DFT results

- gas-phase ligand-exchange reaction WCl₅ + Si₂H₆ → WHCl₄ + SiH₃SiH₂Cl: r2SCAN-D4//ωB97X-D3(BJ) (remark: not checked against measurements; strong spin-orbit coupling is left out) ΔH_rxn at 298 K 7.7 kJ/mol
- the gas-phase protolysis RhCp(CO)2 + HCl → RhCl(CO)2 + CpH: PW6B95-D3(BJ)//ωB97X-D3(BJ) (remark: the same calculation in ωB97M-V missed its lab check on transition metals' reaction enthalpies) ΔH_rxn at 298 K 99.8 kJ/mol
- the gas-phase reaction Al(CH3CH(CH2)CH3)2F → Al(CH3CH(CH2)CH3)(CH3CHCH2)F + CH3: PBE0-D3(BJ) (remark: not checked against measurements) enthalpy of reaction at 298 K 312.3 kJ/mol, entropy change on reaction at a temperature of 298 K and a pressure of 1 bar 169 J/(mol K)
- gas-phase reaction Mg(NEtMe)2 → Mg(NHMe)(NEtMe) + C2H4: ωB97M(2)//PBE0-D3(BJ) (remark: not checked against measurements) enthalpy of reaction at 298 K 87.3 kJ/mol
- gas-phase ligand-exchange reaction ScCl₃ + SiH(CH₃)₃ → ScHCl₂ + SiCl(CH₃)₃: r2SCAN-D4//ωB97X-D3(BJ) (remark: not checked against measurements) ΔH_rxn at 298 K 112.9 kJ/mol
- gas-phase reaction Te(NHtBu)2 → Te(NH2)(NHtBu) + Me2C=CH2: ωB97M(2)//PBE0-D3(BJ) (remark: not checked against measurements) enthalpy of reaction at 298 K 74.8 kJ/mol
- gas-phase reaction SiEt4 + H2O → SiEt3(OH) + C2H6: ωB97M(2)//PBE0-D3(BJ) enthalpy of reaction at 298 K -103.0 kJ/mol
- gas-phase reaction TaCl4(NiPr2) → TaHCl4 + iPrN=CMe2: CCSD(T)//PBE0-D3(BJ) (remark: not checked against measurements) enthalpy of reaction at 298 K 194.4 kJ/mol
- gas-phase reaction MoCl5 + Si(NH2)(OSiH3)3 → Mo(NHSi(OSiH3)3)Cl4 + HCl, second reactant: a molecular model of an amino group on oxide; surface modeled: silicon oxynitride: ωB97M-V//ωB97X-D3(BJ) (remark: not checked against measurements) ΔH_rxn at 298 K -36.2 kJ/mol, Gibbs free energy change for the reaction at 100 °C and 1 bar -10.9 kJ/mol, Gibbs free energy change for the reaction at 200 °C and 1 bar -4.0 kJ/mol, Gibbs free energy change for the reaction at 300 °C and 1 bar 2.8 kJ/mol, Gibbs free energy change for the reaction at 400 °C and 1 bar 9.5 kJ/mol
- the gas-phase reaction MoO2Br2 + SiH(OSiH3)3 → MoH(O)(OSi(OSiH3)3)Br2, second reactant: a molecular model of a hydride; surface modeled: silica: r2SCAN-D4//ωB97X-D3(BJ) (remark: not checked against measurements) ΔH_rxn at 298 K -79.1 kJ/mol
- the gas-phase reaction Al(hfac)I2 → AlI2 + hfac, hfac: hexafluoroacetylacetonate: rev-vdW-DF2//PBE0-D3(BJ) (remark: not checked against measurements) enthalpy of reaction at 298 K 521.0 kJ/mol
- gas-phase reaction SiCl2(CH3)2 → SiClCH3 + CH3Cl: optB88-vdW//PBE0-D3(BJ) (remark: not checked against measurements) enthalpy of reaction at 298 K 343.9 kJ/mol